First-principles data

Q: What does r2SCAN with broken-symmetry determinants give for NV⁻ in 3C-SiC at (+1, +1, 0)% strain, 2.4% ¹³C and 1.05% ²⁹Si?
A: The ES − ET is 0.19 eV.